Compound, Case, Theory, "Mean Sc charge state from Bader partitioning, positive for electron loss [e]", "Mean Hf charge state from Bader partitioning, positive for electron loss [e]", "Mean O charge state from Bader partitioning, positive for electron loss [e]"
polar orthorhombic HfO₂ (space group 29) with cation-site Sc at 12.5% and compensating O vacancies on 3.12% of the O sublattice, "coherent with the (111) plane of the polar phase at -2% biaxial strain, in its own most stable orientation, one SQS supercell (Hf₂₈Sc₄O₆₂)", r2SCAN+rVV10, 2.12, 2.72, -1.36